Calculated properties

* Cs2CuO3 (C2/c): r2SCAN+rVV10 mass density 4.48 g/cm3, energy of cohesion 3.29 eV per atom